compound & symmetry & system & method & remark & result \\
\hline
clean (110) facet of Mo & - & tetrakis(dimethylamido)molybdenum adsorbed on a full inhibitor layer of acetylacetone (enol) (bound by Hacac → C5H7O2* + ½ H2; 3.3 per nm²), 1.54 nm² surface unit cell & rev-vdW-DF2//r²SCAN+rVV10 & not checked against measurements & adsorption energy of the intact molecule, negative when bound -0.62 eV \\
Rh(hfac)(CO)2 adsorbed on Rh(111) & - & hfac: hexafluoroacetylacetonate & r²SCAN+rVV10//rev-vdW-DF2 & the same calculation in rev-vdW-DF2 missed its lab check on binding energies; the slab's lower magnetic state isn't used & adsorption free energy in the harmonic approximation at 200 °C and 10 Pa -2.77 eV; adsorption free energy in the harmonic approximation at 300 °C and 10 Pa -2.45 eV; adsorption free energy in the harmonic approximation at 400 °C and 10 Pa -2.13 eV \\
the product complex of the gas-phase ligand exchange MoOCl4 + Zn(C2H5)2 → MoO(C2H5)Cl3 + Zn(C2H5)Cl & - & singlet & ωB97X-V & - & d(Zn–Cl) for the bond formed by the reaction 2.30 Å; Zn–Cl Mayer BO (bond made in the reaction) 0.56 \\
β-Si$_{3}$N$_{4}$ & - & Ir on the Si site (Ir$_{\mathrm{Si}}$), total magnetic moment 2 μB for q = -1 and 1 μB for q = -2 & HISS & the spin is unsure; this method missed its lab check & (-1/-2) defect level above the top of the valence band 4.55 eV; (-1/-2) defect level below the bottom of the conduction band 2.07 eV \\
gaseous RuMeCl3⁺ & - & doublet, cation of: trichloro(methyl)ruthenium & PBE0-D3(BJ)//ωB97X-D3(BJ) & - & E$_{elec}$(S = 3/2) − E$_{elec}$(S = 1/2) 0.06 eV \\
hexagonal La2O3 & P-3m1 & Zr migration by the vacancy mechanism, path: the lowest for long-range travel within one plane, on La's site, paired with a vacancy of La, charge -2 & r2SCAN & a rival form or path lies close; not checked against measurements & migration volume (positive if pressure raises the barrier) 8.6 Å3; dE_m/dε for in-plane biaxial strain, (001) plane (ε > 0 in tension) -4 meV/%; minimum strain derivative of the migration barrier over orientations, uniaxial stress along [100] (tensile strain positive) -35 meV/%; max. dE_m/dε over orientations (uniaxial stress ∥ [100], tensile ε > 0) 16 meV/% \\
Ir(111), with a quarter layer of O in fcc hollows (2×2) & - & Si atom (bonded to 2 N and 2 C) of intact adsorbed SiMe2(NMe2)2, coverage 0.98 per nm² & r²SCAN ΔSCF on r²SCAN+rVV10 geometries & not checked against measurements & initial-state part of the Si 2p3/2 shift (relative to Si bonded to 2 N and 2 C in gaseous SiMe2(NMe2)2, after adding the adsorbate-free surface's work function) 2.37 eV \\
gaseous SiEt⁻ & - & triplet, anion of: ethylsilicon & r²SCAN-D4//ωB97X-D3(BJ) & the singlet is spin-contaminated, so the true gap is probably about twice this & E(singlet) − E(triplet) 0.16 eV \\
atomic Al adsorbed on Al/Co-terminated CoAl(110) & - & - & rev-vdW-DF2 & - & total net Bader charge summed over the adsorbate atoms 0.82 e; adsorption-induced work function shift Δφ for a surface area of 0.91 nm² per adsorbate -0.38 eV; highest harmonic vibrational frequency of the adsorbate 289 cm⁻¹ \\
the gas-phase reaction HfCpCl3 + SiCl(OSiH3)3 → HfCl4 + Si(OSiH3)3(cyclo[CHCHCHCHCH]) & - & second reactant: a molecular model of a chloride; surface modeled: silica & PBE0-D3(BJ)//ωB97X-D3(BJ) & not checked against measurements & heat of reaction ΔH at 298 K 83.6 kJ mol⁻¹ \\
SiI$_{2}$OC(CH$_{3}$)(CHC(CH$_{3}$)(O))* → acac* + SiI$_{2}$* on the Si-terminated CoSi$_{2}$(111) surface & - & acac: acetylacetonate & harmonic transition-state theory on RPBE//rev-vdW-DF2 & - & log10 of the forward rate constant in s⁻¹ at 200 °C 11.0; log10 of the forward rate constant in s⁻¹ at 300 °C 11.6; log10 of the forward rate constant in s⁻¹ at 400 °C 12.1; log10(k$_{rev}$/s⁻¹) at 300 °C, per site at unit coverages 8.8 \\
amorphous InGaZnO4 with 6.9 OH per nm² & - & reaction O-H* + WF6 → O-WF5* + HF (first ligand exchange), 1.16 nm² cell & transition-state theory on r²SCAN+rVV10 & this method missed its lab check on barriers; a lower path may exist; one patch of a glass that a learned potential made; other bonds change too; the products lie above the transition state & log10 of the rate constant in s⁻¹ from the adsorbed state at 100 °C 7.9; log10 of the rate constant in s⁻¹ from the adsorbed state at 200 °C 9.0; log10 of the rate constant in s⁻¹ from the adsorbed state at 300 °C 9.7; log10 of the rate constant in s⁻¹ from the adsorbed state at 400 °C 10.2 \\
Si-I & - & Pd at a substitutional site neighboring a H interstitial defect (Pd$_{\mathrm{Si}}$–H$_{\mathrm{i}}$), total magnetic moment 1 μB for q = 0 and 0 μB for q = -1 & HISS & the spin is unsure; a lower electronic state was found; one vibration describes it poorly; such values missed their lab check & Huang–Rhys factor in charge state 0, starting from the geometry of charge state -1 7.8; effective vibrational energy ħΩ of the charge 0 state along the 0/-1 configuration coordinate 30 meV; Huang–Rhys factor in charge state -1, starting from the geometry of charge state 0 7.9; effective vibrational energy ħΩ of the charge -1 state along the 0/-1 configuration coordinate 24 meV; PL band width W(0 K) for electron capture by the 0 state 0.07 eV; emission FWHM at 0 K for hole capture in charge state -1 0.03 eV \\
surface of dried amorphous SiO$_{2}$, with exposed Si atoms under strain and 1.4 free OH per square nanometre & - & O atom (in C5HF6O2; bonded to C) of reacted hexafluoroacetylacetone (enol) (split into C5HF6O2 (on Si) and H (on O)), adsorbate coverage of 0.69 per nm² & PBEsol ΔSCF on r²SCAN+rVV10 geometries & not checked against measurements; one small patch, and a learned potential made the glass; the surface is metastable, as it has a lower form; other products may be lower & core-level O 1s binding-energy shift (relative to O bonded to C in gaseous Hhfac) -1.10 eV \\
initially bare InP(110), after adsorbing 2.0 HBr per nm² & - & reaction HBr(g) → HBr(surface, split or whole), 1.47 nm² cell & (RPA+rSE)@PBEsol//r²SCAN+rVV10 & r2SCAN+rVV10 missed its lab check on metals & average reaction energy from zero to this coverage -1.80 eV \\
two-atom system of uncharged Ar and Mo in free space & - & different orbitals for different spins, lowest state found & scalar-relativistic Hartree-Fock & unlike r2SCAN's & twice the total spin projection (2S_z) at 0.6 Å 2; twice the total spin projection (2S_z) at 1.8 Å 6 \\
uncovered (0001) face of cobalt & - & adsorbed product of the step HfCl4 → HfCl3* + Cl*, adsorbate coverage of 1.19 per nm² & r²SCAN on r²SCAN+rVV10 geometries & the product may have lower forms & adsorbate-modified work function 4.95 eV \\
phosphorus atom replacing aluminum at the Σ3 [1$\bar{1}$0](112) symmetric tilt grain boundary in NiAl of CsCl type & - & solute on the roomiest Al site, 0.80 nm² of boundary per solute atom & r2SCAN & not checked against measurements & solute segregation energy, referenced to a substitutional site in bulk NiAl (negative values favour segregation) -0.09 eV \\
clean (110) facet of W & - & tetrakis(ethylmethylamido)hafnium adsorbed on a full inhibitor layer of (dimethylamino)trimethylsilane (bound by SiMe3(NMe2) → SiC5H14N* + ½ H2; 2.0 per nm²), 1.48 nm² surface unit cell & rev-vdW-DF2//r²SCAN+rVV10 & not checked against measurements; its electronic state is in doubt & adsorption energy of the intact molecule, negative when bound -0.68 eV \\
cubic ZrHg$_{3}$ & Pm$\bar{3}$m & at the r2SCAN equilibrium geometry & PBEsol & the lattice has imaginary phonons at 295 K in one or more functionals & product of bulk resistivity and electron mean free path, ρ₀λ, for constant mean free path 11.4 ×10⁻¹⁶ Ω m² \\
stack of ZrO$_{2}$ (monoclinic, (010) orientation) between TiN(001) electrodes with its oxygen content raised by 5.5 atoms/nm² & - & N atom (bonded to 1 N at 1.35 Å and 3 Ti at 2.01 to 2.06 Å; 2.7 Å from the defect's centre; in the electrode's outer plane) at interstitial O (2.4 Å into the electrode from the electrode's outer plane) in a stack & r²SCAN ΔSCF & atoms' shifts narrowly missed their lab check; one small model of the interface; includes a wider rearrangement of the stack; atoms move off their sites & ΔE$_{B}$(N 1s) relative to the same atom in the defect-free system 0.50 eV \\
cubic Mo$_{3}$Si(210) slab & Pm$\bar{3}$n & outer planes as cut: Mo4Si/Mo/Si/Mo at depths of 0.0/0.5/1.1/1.6 Å & optB88-vdW//rev-vdW-DF2 & not checked against measurements & surface energy (at mid-range chemical potentials) 3.0 J m-2 \\
an isolated pair of neutral Al and Sc atoms & - & lowest electronic state found, spin-unrestricted & scalar-relativistic LDA & unlike r2SCAN's & twice the total spin projection (2S_z) at 1.1 Å 0.00; twice the total spin projection (2S_z) at 1.8 Å 0.00; twice the total spin projection (2S_z) at 2 Å 4 \\
cubic Ca$_{3}$Ir$_{4}$Ge$_{4}$ & I$\bar{4}$3m & at the r2SCAN equilibrium geometry & r2SCAN & - & average carrier speed at the Fermi level 2.86 ×10⁵ m/s \\
the reaction SiHI* → SiH* + I* on Si-terminated TiSi(210) (axes b < c < a) & - & - & RPBE//rev-vdW-DF2 & the saddle has no imaginary mode on a rigid slab & transition-state energy relative to the adsorbed reactant 0.23 eV \\
NMe3 adsorbed on bare NiSi(010), in the setting Pnma, whose b is the shortest axis & - & not dissociated, surface concentration 0.89E14 cm-2 & r²SCAN+rVV10 & the thin slab distorts & q$_{ads}$ (Bader, net) -0.03 e; adsorbate-induced work function change -1.16 eV \\
the gas-phase abstraction Si(CH3)3(N(CH3)2) + OH → Si(CH2)(CH3)2(N(CH3)2) + H2O & - & - & ωB97X-D3(BJ) & - & activation entropy ΔS‡ at 298 K and 1 bar for the doublet pathway from isolated reactants -148.4 J/(mol K); vibrational zero-point component of Δ‡H on the doublet PES referenced to the separated reactants -2.9 kJ mol⁻¹ \\
a free-standing (011) film of 8 cation layers cut from polar orthorhombic (Pca21) HfO2 & - & polar axis c, 1×2 cell, with 1 × (F⁻ added on the positive face and O replaced by F on the negative face) per 74 Å² cell & r²SCAN+rVV10 & not checked against measurements & mean bond length of F bound to 1 cation (at the polarization's positive face) 1.91 Å; mean Bader charge of F bound to 1 cation (at the polarization's positive face) -0.70 e; avg. O bond length (O CN = 2, positive polar face) 1.99 Å; mean Bader charge q$_{B}$ of μ_2-O at the surface on the positive side of the polarization -1.25 e; avg. O bond length (O CN = 3, positive polar face) 2.12 Å; mean Bader charge q$_{B}$ of μ_3-O at the surface on the positive side of the polarization -1.31 e \\
bare RuAl(110) surface & - & O atom (bonded to H and C, and to Ru of the surface) of intact adsorbed iPrOH, adsorbate coverage of 1.00 per nm² & r²SCAN+rVV10 & - & internuclear distance of the oxygen-hydrogen bond 0.97 Å; internuclear distance of the oxygen-carbon bond 1.46 Å; O(adsorbate)-Ru(surface) bond distance 2.26 Å; vertical position with respect to the top non-H surface atom prior to adsorption 2.4 Å \\
single Ru atom adsorbed on Ru(0001) with 23.6 preadsorbed B atoms per nm² & - & 1.02 nm² surface supercell & r²SCAN+rVV10//rev-vdW-DF2 & the same calculation in rev-vdW-DF2 missed its lab check on clean surfaces; the layer has a lower arrangement that the search missed; the search may have missed a lower arrangement of the layer & formation energy with solid elemental Ru as reference -0.32 eV; change in E$_{ads}$ with respect to the pristine surface (positive = less strongly bound) -1.69 eV \\
amorphous In-Ga-Zn oxide (In:Ga:Zn = 1:2:1) & - & Zn atom (bonded to 4 O; 3.26 Å from the defect) at interstitial H (charge -1; as H on metal; nearest metals Ga at 1.5 Å, Ga at 2.7 Å, In at 2.8 Å, Ga at 3.0 Å and Ga at 3.0 Å) & HSE06 on r²SCAN geometries & such values missed their lab check; a learned potential made the glass; usually not the lowest form at this charge; includes a lasting rearrangement of the glass & ⁶⁷Zn C_Q 9.9 MHz \\
amorphous In-Zn-O with In:Zn = 1:1 & - & O atom (bonded to 2 In and 1 Zn at 2.02 to 2.22 Å), quenched structure 3, no defects & HSE06 on r²SCAN geometries & such values missed their lab check; a learned potential made the glass & ¹⁷O C_Q 2.38 MHz \\